First-principles data

With DFT (r2SCAN), we obtain for strontium zinc neptunium oxide (SrZnNpO5) in C2/c, #15 a CBM effective mass of 4.50 mₑ.